Calculated properties

When Be3N10Si5Zn2 in Pc is calculated with r2SCAN, the G is 155 GPa and the Young's modulus is 378 GPa.